* O vacancy near the SiO2/Si(001) interface (model 2), within a-SiO2, 5.2 Å beyond interface 1, first shell of 2 Si: HISS (remark: one site in one model; one charge is only metastable; the same calculation in HSE06 missed its lab check) defect level (+2/0) above EV of silicon -0.38 eV, defect level (+1/0) above EV of silicon -1.43 eV
* N DB with two Si back bonds near the Si3N4/(001) Si interface, 0.1 Å into the a-Si3N4 from interface 2: hybrid DFT (HSE06) (remark: one site in one model; the glass itself may hold the carrier; this method missed its lab check) defect level (0/-1) above EV of silicon 0.05 eV, trap depth below the Si conduction band, 0/-1 transition 1.07 eV, 0/-1 CTL referenced to the VBM of amorphous Si3N4 1.49 eV, conduction band minimum of amorphous Si3N4 minus the (0/-1) charge transition level 2.95 eV